| Formula | Space group | Functional | Elastic constant C44 [GPa] | Poisson's ratio (Hill average) | Longitudinal speed of sound in a polycrystal [km/s] | Transverse speed of sound in a polycrystal [km/s] | Elastic Debye temperature [K] |
|---|---|---|---|---|---|---|---|
| MnPdS2 | R-3m | PET-OMat-S (machine-learned potential) | 24.06 | 0.314 | 5.062 | 2.638 | 345.1 |